DFT results

crystal  space group  system  method  remark  electron band mass [m₀]
Sc4InYN6  Cm  -  vdW-DF-cx  -  0.30
ordered Sc0.4In0.4Ga0.2N  R3m  +0.75% isotropic strain within the (0001) plane  LDA  -  0.46
La3AgGeS7  P6_3  -1% isotropic strain within the (0001) plane  GGA-PBE  -  0.96
TaNb2VO10  Pm  -  PBE+U  -  1.80
Ca2NiWO6  I4/m  -  r²SCAN  doubtful  0.77
PbTi2GeO6  P4mm  -  r²SCAN  doubtful  1.19
TiSiC2  P3m1  -  GGA-PBEsol  -  0.75
Ca2TiPbO6  P4/mmm  -  GGA-PBE  -  0.18
GeSiO4  Cmmm  -  r²SCAN  -  0.36
InAlBN3  Cm  -  GGA-PBEsol  -  0.31
ZrGeO4  I-4m2  4 GPa  r²SCAN  -  0.60
ordered ZnSn0.5Ge0.5N2  Pc  [001] axis strained uniaxially by -0.75%  LDA  doubtful: the differences between the cells may be largely numerical noise or rounding  0.10
Sc3AlN4  P21/m  -  r²SCAN  doubtful  0.31
LaTaN2O  Fmmm  [010] axis strained uniaxially by -1%  r²SCAN  -  0.38
La3NbO7  Cmcm  [100] axis strained uniaxially by -1.2%  GGA-PBEsol  doubtful  1.41
InAl2As2Sb  Imm2  -  LDA  doubtful  0.07